Calculated properties

1. Pd adatom on free-standing 1L 1H-WSe₂ with a V_W + 3V_Se defect complex of adjacent sites, cut from the upper face: RPBE on r2SCAN+rVV10 geometries (remark: not checked against measurements; leaving the opening costs more) crossing barrier from the upper face to the lower face, with the landed adatom as initial state 0.60 eV, through-sheet diffusion barrier from the deepest site 0.76 eV
2. H loss from adsorbed MoO(OH)Br₂ to give MoO₂Br₂* and H* on β-Mo₂N(001) with Mo/N termination: harmonic transition-state theory on r2SCAN+rVV10//rev-vdW-DF2 (remark: the same calculation in rev-vdW-DF2 missed its lab check on barriers) log10(k_f/s⁻¹) at 200 °C 4.0, log10(k_f/s⁻¹) at 300 °C 5.5, log10(k_f/s⁻¹) at 400 °C 6.6, log10 of the reverse rate coefficient in s⁻¹ per surface site at 300 °C, for unit coverages of the reacting species -2.6
3. beta-Ga₂O₃ (space group C2/m), H interstitial paired with an O monovacancy, on the O site with 3 Ga neighbours at a mean 1.91 Å, net spin 1 μB at charge +2 and 0 μB at charge +1, in a metastable form at charge +2: DD-r2SCAN + one-dimensional multiphonon theory with HSE06 coupling (remark: one charge is never the lowest (negative U); the pair isn't bound at some charges; the host also self-traps holes; from an extrapolated curve; the repulsion is overstated; such values missed their lab check badly, and real capture can be far faster) direct multiphonon hole capture cross-section at 300 K, charge state +1 4.4e-20 cm²
4. Si, Se substitutional paired with an As substitutional, net spin 0 μB at charge +1 and 1 μB at charge 0: HISS (remark: this method missed its lab check) (+1/0) thermodynamic transition level above the valence band edge 1.29 eV, (+1/0) thermodynamic transition level below the conduction band edge 0.13 eV
5. monoclinic HfO₂(010) sandwiched between TiN(001) electrodes with an excess of 7.5 O atoms/nm², mean line of the regular Hf atoms 3 to 5.5 Å from the metal in the monoclinic HfO2(010) in a stack: PBEsol on r2SCAN geometries (remark: one small model of the interface; the frozen core made Hf's shifts 21% too large in test molecules) standard deviation of per-atom Hf 4f shifts in the initial-state approximation 0.21 eV
6. gas-phase dissociative ionization e⁻ + HfCp(NMe2)3 → HfCp(NMe2)2 + NMe2⁺ + 2 e⁻: B2GP-PLYP-D3(BJ)//ωB97X-D3(BJ) (remark: not checked against measurements; a ground state's spin is unsure; the ion is taken intact, though it has a lower isomer) thermochemical threshold at 0 K 12.80 eV
7. a-HfO₂ with a surface OH coverage of 6.7 per nm², reaction O-H* + MoO2Cl2 → O-MoO2Cl* + HCl at a full inhibitor layer of trimethoxy(propyl)silane (bound by Si(nPr)(OMe)3 + H* → SiC5H13O2* + CH4O; 2.5 per nm²), less one molecule per cell,, 1.19 nm² cell: ωB97M-V//r2SCAN+rVV10 (remark: not checked against measurements; one patch of a glass that a learned potential made; the separated products may be too high) reaction energy from the separated reactants to the separated products -0.64 eV
8. aqueous cleavage of the B-N bond of B(OH)2-NHBH2 (a cluster model of boron nitride) by HF with H3O⁺, 3 further explicit waters, etchant at 1 mol/L, its parts already together, associative path: LC-ωPBE-D3(BJ)/SMD//B3LYP-D4 (remark: this method missed its lab check) activation free energy at 25 °C (largest rise from the reactants or any earlier minimum) 64.3 kJ/mol, log10 of the Eyring rate constant per bond (s⁻¹) at 25 °C and 1 M preassociated etchant 1.5
9. reaction of adsorbed AlH(CH₃)₂ with adsorbed TiF₄ to give adsorbed AlH(CH₃)₂F and adsorbed TiF₃ on Al-terminated γ-TiAl(110): optB88-vdW//rev-vdW-DF2 (remark: this method puts whole depositions too far uphill) surface reaction energy ΔE, each adsorbate in its own cell 0.41 eV
10. freestanding anatase-phase (I41/amd) TiO₂ nanosheet with (101) faces and 4 cation layers, 2×1 cell, with 2 × (O replaced by NH) on each face per 39 Å² cell: one-shot HSE06 on r2SCAN+rVV10 orbitals and geometries (remark: not checked against measurements; sensitive to the arrangement of H; one-shot gaps come out too wide in this compound; the k-mesh can miss a band edge) mean electron affinity of the two faces 2.99 eV, computed electronic band gap (counting any surface states) 3.8 eV
11. SrPdSi (space group P213), r2SCAN structure: r2SCAN + SOC ⟨v_F⟩ 5.46 ×10⁵ m/s
12. the gas-phase reaction AlEt3(NH2Me) → AlEt3 + MeNH2: r2SCAN-D4//PBE0-D3(BJ) (remark: this method missed its lab check) reaction enthalpy for bond cleavage at 298 K 115.5 kJ/mol